First-principles data

## Na4LiI5 (space group Immm)
HSE results
E_form: -1.45 eV atom⁻¹

## full-Heusler ScPd2Sn
r2SCAN+SOC results
E_form: -0.90 eV atom⁻¹

## Ir2Ni2Cu2AlGa5 (space group I4mm)
r²SCAN results
E_form: -0.32 eV atom⁻¹

## Pb4S2SeTe (space group C2/m)
GGA-PBEsol results
E_form: -0.49 eV atom⁻¹

## Co6GaAl5 (space group Cmmm)
MACE-MPA-0 (machine-learned potential) results
E_form: -0.55 eV atom⁻¹

## tetragonal TlS (space group I4/mcm)
GGA-PBEsol results
E_form: -0.23 eV atom⁻¹
observed: formation enthalpy = -52.72 kJ/mol, or -0.2732 eV/atom (298 K)

## ordered Hf0.6Zr0.4Se2 (space group C2/m), 2D form, 1 monolayer
r2SCAN+D3(BJ)-ATM results
remark: doubtful: it includes the strain energy of another functional's geometry
E_form: -1.49 eV atom⁻¹

## La5Au (space group P4/mmm)
SevenNet-0 (machine-learned potential) results
E_form: -0.25 eV atom⁻¹

## ScTiPd2 (space group P4/mmm)
SOGGA results
remark: doubtful: it includes the strain energy of another functional's geometry
E_form: -0.64 eV atom⁻¹

## Hf2PSe2 (space group R-3m)
LDA results
E_form: -1.40 eV atom⁻¹

## ZnCdHg2Te4 (space group P-42m)
r²SCAN results
E_form: -0.37 eV atom⁻¹

## In6GaAsP2Sb4 (space group Cm)
GGA-PBEsol results
E_form: -0.10 eV atom⁻¹

## BaSr3In4P4 (space group I4mm)
GGA-PBEsol results
E_form: -0.70 eV atom⁻¹

## MgHfZr3N5 (space group Cm)
r²SCAN results
remark: doubtful
E_form: -1.90 eV atom⁻¹

## V2Ru3Ge2 (space group R3m)
HSE results
remark: doubtful: it includes the strain energy of another functional's geometry
E_form: -0.57 eV atom⁻¹

## Ni2Ge3O8 (space group C2/m)
HSE results
E_form: -1.60 eV atom⁻¹

## CoAsS (space group P213)
r²SCAN results
E_form: -0.49 eV atom⁻¹

## Sn2TiO4 (space group P42/mbc)
LDA results
remark: doubtful: it includes the strain energy of another functional's geometry
E_form: -2.38 eV atom⁻¹

## Ni2AgAl3 (space group P4/mmm)
r²SCAN results
E_form: -0.46 eV atom⁻¹

## Sr4Au2N (space group I4/mmm)
r²SCAN results
E_form: -0.69 eV atom⁻¹

## SrZn4Ge3 (space group P4/mmm)
r2SCAN+rVV10+SOC results
remark: doubtful: it includes the strain energy of another functional's geometry
E_form: -0.25 eV atom⁻¹

## SrCaCo4N4 (space group I422)
GGA-PBEsol results
E_form: -0.43 eV atom⁻¹

## YAu6Al (space group C2/m)
HSE results
remark: doubtful: it includes the strain energy of another functional's geometry
E_form: -0.46 eV atom⁻¹

## Co5NiCu (space group R3m)
PET-OMat-S (machine-learned potential) results
E_form: 0.05 eV atom⁻¹

## LuLaO2 (space group R-3m)
r2SCAN+D4 results
E_form: -3.19 eV atom⁻¹

## V2CoNi5 (space group I4/mmm)
r²SCAN results
remark: doubtful
E_form: -0.15 eV atom⁻¹

## CaFe2C2 (space group Fddd)
HSE results
remark: doubtful: it includes the strain energy of another functional's geometry
E_form: 0.44 eV atom⁻¹

## Co2Ni (space group I4/mmm)
MS1 results
remark: doubtful: it includes the strain energy of another functional's geometry
E_form: -0.10 eV atom⁻¹

## Bi4STe4Se (space group Cm)
PBEsol+D3(BJ) results
remark: doubtful: it includes the strain energy of another functional's geometry
E_form: -0.28 eV atom⁻¹

## Mg2TaN3 (space group C2/c)
SevenNet-0 (machine-learned potential) results
E_form: -1.16 eV atom⁻¹

## ordered WGe0.2Si1.8 (space group I4mm)
GGA-PBEsol results
E_form: -0.40 eV atom⁻¹

## HfRhNiZn (space group I-4m2)
GGA-PBEsol results
E_form: -0.59 eV atom⁻¹